Simulation summary

When ZrOS (P213) is calculated with G0W0 from r2SCAN, the calculated difference between the direct and fundamental G0W0 band gaps without excitonic effects is 0.69 eV.
We ran a thermal average over PBEsol's bands (fitted to HSE06's, with spin-orbit coupling) on CoAu2AlO4 (P-3m1) (carriers: holes) and found that its hole conductivity effective mass (HSE06 bands) is 0.488 m₀.